First-principles data

Calculations on an isolated sheet of monoclinic ordered MoSe1.5Te0.5 (space group #6) (2 layers) with LDA yield a density of states N(E) averaged over approximately EF ± 0.2 eV of 0.230 states/eV per atom. Calculations on the (11-20) hexagonal LaRu surface (space group #194) (4.9 Å film) with HISS yield a density of states N(E) averaged over approximately EF ± 0.2 eV of 0.618 states/eV per atom.